Calculated properties

Calculations on VSb₂I₂ (space group R-3m) with r2SCAN+rVV10 yield a magnetic moment per atom of 0.00 Bohr magnetons per atom.

Calculations on PdIn(110) (space group Pm-3m) with DFT-r2SCAN yield an electron work function of 4.55 eV.